We ran r²SCAN on diffusion of the interstitial N along the coincidence interface of Al-terminated θ-CuAl2(001) with O-terminated α-quartz SiO2(0001) (matched at 3:5 surface cells, rotated by 15°, SiO2 strained by 3.5% and -0.4%) (remark: this method missed its lab check; an idealized interface; some host atoms leave their sites in the lowest form) and found that its migration energy along [010] is 2.39 eV, its migration energy along [-100] is 2.39 eV, its excess migration barrier over bulk for the easiest direction is 0.62 eV and its migration barrier in the easiest direction minus the bulk's, plus the segregation energy is -0.70 eV.

When the O atom (of those within 4 Å) whose 1s level changes most at an O vacancy holding one H (charge -1; with two electrons trapped on metals) in a-InGaZnO₄ obtained at a quenching rate of 3 K ps⁻¹ is calculated with HSE06 on r²SCAN geometries (remark: such values missed their lab check; a learned potential made the glass; some sites may ionize in a larger cell; some sites include a lasting rearrangement of the glass; most sites are probably less stable than at charge +1), the average absolute ¹⁷O quadrupole coupling constant C_Q for the 4 sites where O is bonded to 1 In and 2 Ga is 4.05 MHz and the average absolute quadrupolar coupling constant C_Q of O-17, 6 sites bonded to 1 In, 1 Ga and 1 Zn is 4.71 MHz.

When a neutral In atom on Si's site in clean Si(001)-2×1 with the top atomic layer made of P (2.36 nm² cell) is calculated with HSE06-D3(BJ)//r²SCAN+rVV10 (remark: r2SCAN+rVV10 missed its lab check; includes a rearrangement of the surface; its electronic state is in doubt), the E_seg(9→3, under a dimer row), negative if favourable is 0.20 eV.

We ran DD-r²SCAN on Ti on Si's site next to interstitial H in β-Si3N4 (space group P63/m) (net spin 0 μB at charge +1 and 1 μB at charge 0, in a metastable form at charge 0) and found that its configuration coordinate displacement ΔQ for the +1/0 transition is 1.09 amu^½ Å and its largest atom displacement on changing charge state, +1/0 is 0.11 angstrom.

We ran r²SCAN with half a core hole on an O atom (of a hydroxyl; neighbours Ga at 1.89 Å (which has 4 O), Ga at 1.92 Å (4 O); H at 0.973 Å; 0.97 Å from the defect) at interstitial H (charge +1; as a hydroxyl; nearest metals Ga at 2.4 Å, Ga at 2.5 Å, Ga at 2.7 Å, Ga at 3.0 Å and Ga at 3.5 Å) in Ga₂O₃ with an amorphous structure (1 eV broadening, energy scale calibrated to ZnO's measured peak) (remark: such values missed their lab check; a learned potential made the glass; includes a lasting rearrangement of the glass) and found that its O K-edge XANES onset energy at σ = 0.25 Mb is 535.21 eV, its centroid energy of the O K-edge absorption spectrum between 528 and 548 eV is 540.45 eV, its location of the 1st of 2 maxima in the O K-edge absorption cross-section is 537.8 eV and its O K-edge NEXAFS peak energy (2nd peak out of 2) is 540.5 eV.

When an O atom (bonded to 1 Si at 1.80 Å and 2 Al at 1.84 to 1.95 Å; 1.8 Å from the defect's centre; 1.6 Å into the amorphous Al2O3 from the interface) at a Si dangling bond (backed by two Si and one O) (charge +1; 0.1 Å into the Si from the interface) in a stack of Si(001) with an overlayer of Al₂O₃ is calculated with PBEsol ΔSCF on HSE06 geometries (remark: atoms' shifts narrowly missed their lab check; one small model of the interface), the O 1s core-level shift with respect to the mean binding energy in the interior of a-Al₂O₃ without the defect is 0.92 eV, the initial-state contribution to the O 1s core-level shift relative to the mean line position inside defect-free amorphous Al₂O₃ is 1.80 eV and the final-state contribution to the O 1s core-level shift relative to the mean line inside defect-free amorphous Al₂O₃ is -0.88 eV.

When a Ru_Ti center in antiferrodistortive strontium titanium oxide (charge +2, spin 1, about C1 symmetry, nucleus: O with 1 Ru at 1.87 Å, 1 Ti at 2.12 Å and 3 Sr at 2.71 to 2.81 Å, 1.87 Å from the atom with the most spin) is calculated with r²SCAN on HSE06 geometries (remark: some of the distortion may be the host's own; in a test radical the isotropic part was over 25% off the all-electron value), the ¹⁷O hyperfine coupling (Axx + Ayy + Azz)/3 is -5.22 MHz and the anisotropic part b of the ¹⁷O hyperfine interaction (A∥ = a_iso + 2b) is -9.22 MHz.

When the gas-phase ligand exchange Ga(C2H5)3 + SiCl(CH3)3 → Ga(C2H5)2Cl + Si(CH2CH3)(CH3)3 is calculated with r²SCAN-D4//ωB97X-D3(BJ) (remark: not checked against measurements), the ΔH‡ (298 K, singlet path, vs. separated reactants) is 102.5 kJ mol⁻¹.

When the dissociative step SiH₂SiH₂* → 2 SiH₂* on the Si-terminated Mo₃Si(110) slab precovered to 5.9 O nm⁻² (1.35 nm² cell) is calculated with rev-vdW-DF2 (remark: not checked against measurements; an adsorbate has partly split; the layer rearranges into a higher form than its reference, and a lower one may exist), the reaction energy for separately adsorbed reactants and products is -0.18 eV.

We ran rev-vdW-DF2 on Ti(N(CH3)2)Cl adsorbed on Si/Ti-terminated Ti5Si3(0001) (remark: the program warned about an electronic state) and found that its length of the Ti–C bond in the adsorbed state is 2.56 angstrom and its length of the Ti–Cl bond in the adsorbed state is 2.41 angstrom.

When Ge_Zr–Oᵢ in m-zirconium oxide (charge 0, at a 4-fold site of O, C1 symmetry) is calculated with PBEsol at r²SCAN's lattice (remark: the structure may be metastable in r2SCAN), the d(O–O) at the defect is 1.428 angstrom.

We ran r²SCAN+rVV10 on the reaction OH* + phenol → OPh* + H2O (surface group's replacement) on hydroxylated hexagonal La₂O₃(0001) surface with 10.0 OH/nm² (1.20 nm² cell) (remark: the product isn't quite the equation's) and found that its La-O internuclear distance across the new bond in the optimized product structure is 2.56 angstrom and its H-O internuclear distance across the new bond in the optimized product structure is 0.96 angstrom.

When the aqueous cleavage of the B-O bond of B(OH)F-OSi(OH)3 (a cluster model of borosilicate glass) by H2PO4⁻ (3 further explicit waters, etchant at 1 mol/L, associative path) is calculated with B3LYP-D4/C-PCM (remark: this method missed its lab check), the free-energy increase ΔG at 25 °C between the two states identified by ωB97M-V as setting the barrier is 43.0 kJ mol⁻¹.

When an O atom (bonded to 1 Ge at 1.73 Å and 1 Hf at 2.00 Å with an angle of 171°; 3.7 Å from the defect's centre; 0.8 Å into the amorphous HfO2 from the interface) at a Ge dangling bond (backed by three Ge) (charge -1; 0.2 Å into the Ge from the interface) in a stack of Ge(001) with an overlayer of HfO₂ is calculated with PBEsol ΔSCF on HSE06 geometries (remark: atoms' shifts narrowly missed their lab check; one small model of the interface), the O 1s BE shift vs. the same atom without the defect is -0.28 eV, the O 1s core-level shift in the initial-state approximation, with respect to the same atom in the absence of the defect is -0.26 eV and the O 1s chemical shift due to final-state effects, relative to the same atom in the defect-free system is -0.02 eV.

When an O atom (bonded to 4 Zn; 2.97 Å from the defect) at an O vacancy holding one H (charge -1; as H on metal; the missing O was bonded to 4 Zn; nearest metals Zn at 1.6 Å, Zn at 1.7 Å, Zn at 1.7 Å, Zn at 2.2 Å and Zn at 3.5 Å) in amorphous Ga-Zn oxide (Ga:Zn = 1:5) is calculated with LAK on r²SCAN geometries (remark: such values missed their lab check; a learned potential made the glass; metals trap two of the electrons, and in HSE06 such forms are almost never as stable as charge +1), the electric quadrupole coupling constant C_Q of the O-17 nucleus is -1.74 MHz.

We ran DD-r²SCAN on a P_O center in zinc(II) oxide (net spin 0 μB at charge +1 and 1 μB at charge 0) (remark: one charge is never the lowest (negative U); a lower electronic state was found; such values missed their lab check) and found that its relaxation energy in charge state +1, from the equilibrium geometry of charge state 0 is 1.23 eV.

We ran LDA on polar orthorhombic (Pca21) Hf0.5Zr0.5O2 with C on 3.12% of the anion sites and compensating vacancies on 3.12% of the O sites (stress-free, one quasi-random Hf16Zr16C2O60 cell, uniform polarization reversal with the polar and spacer layers swapping roles) (remark: not checked against measurements) and found that its barrier height for polarization switching is 53.2 meV per formula unit, its energy of the switched state referenced to the as-built state, dopants staying on the same sites is 43.5 meV per formula unit and its spontaneous polarization Ps (half the switched charge along c) is 49.3 μC/cm².

We ran LDA on Al₀.₆₇Sc₀.₃₃N with 16.7% cation-site Y doping in the layered-hexagonal (h-BN-type) phase, layers held planar (clamped to the wurtzite phase's (0001) plane at +2% biaxial strain, one quasi-random Al24Sc16Y8N48 cell) (remark: not checked against measurements) and found that its total energy relative to the wurtzite-structure film is 55.8 meV per formula unit.

We ran r²SCAN+rVV10 on a gain peak (mostly the C-C stretch of CH bonded to two C and Ru) in the infrared difference spectrum (after less before, reacting groups only, field normal to the surface, 20 cm-1 line width) of the step aniline → NHPh* + H* (aniline dissociates at a bond to H) on clean Ru(0001) surface (1.0 nm² cell) (remark: not checked against measurements; the product may have lower forms) and found that its per-cell gain in infrared absorption intensity, given as that of one equally tall line is 1.4 km/mol.

We ran r²SCAN+rVV10 on the reaction H* + H* → H2(g) (recombinative desorption) at two bonded surface atoms (Al-H and As-H) on AlAs(110) slab, otherwise clean (1.36 nm² cell) (remark: its k-points omit Γ, so the gap may be too wide) and found that its slab LUMO energy relative to vacuum after the reaction step (any gaseous product removed) is -3.96 eV.

We ran binary-encounter-Bethe (BEB) theory on G0W0 levels//ωB97X-D3(BJ) on gaseous GaH(NMe2)2 (name: bis(dimethylamido)hydridogallium) (remark: not checked against measurements) and found that its kiz (Maxwellian, Te = 2 eV) is 7.6e-16 m³/s, its kiz (Maxwellian, Te = 3 eV) is 5.1e-15 m³/s, its kiz (Maxwellian, Te = 5 eV) is 3e-14 m³/s and its kiz (Maxwellian, Te = 10 eV) is 1.5e-13 m³/s.

We ran GGA-PBEsol on the band of the rock of CH3 bonded to Si (the highest in wavenumber of 3 such; 3 modes per cell) at the reacting site before the step O-SiMe3* + Si2Cl6 → O-Si(SiCl3)Cl2* + SiMe3Cl (earlier: SiMe3(NMe2) binds at O-H and loses NMe2 as HNMe2; SiCl3 = trichlorosilyl) on (101) surface of α-cristobalite SiO₂ with 4.9 Q³ silanols/nm² (1.6 nm² cell) (remark: not checked against measurements) and found that its surface-normal component of the infrared intensity per cell is 37 km/mol.

We ran ωB97M-V/C-PCM//B3LYP-D4 on aqueous-phase rupture of the Mo–N linkage in MoO₂(OH)-NHMoO₂OH, a molecular model of surface-oxidised molybdenum nitride, by water alone (3 further explicit waters, in pure water, hydrolysis) (remark: this method missed its lab check; the metal has fewer neighbors than in many solids, so may react far more easily than its film; the metal may hold too few waters; ωB97M-V's barriers on metals are below measured ones; forms with a further bridge, which can be much lower, were left out) and found that its effective activation Gibbs energy at 25 °C (maximum rise above the lowest preceding minimum, reactants included) is 30.0 kJ mol⁻¹ and its log10 of the reaction rate per bond in 1/s from the Eyring equation for pure water at 25 °C is 7.5.

We ran r²SCAN ΔSCF on r²SCAN+rVV10 geometries on an F atom (bonded to Cl; accepting an H bond from N; one of 3 alike) of intact adsorbed ClF3 on Si(100)-(2×1) with every dimer capped by one NH₂ and one H, the NH₂ groups aligned on one side of the row (coverage 0.85 per nm²) (remark: at best metastable, as a reacted form is lower; less sure, as electrons probably drifted into a level that the hole pulls down) and found that its binding energy Eb of the fluorine 1s level with respect to the vacuum level of the surface without adsorbates (calibrated to one measured line) is 688.22 eV.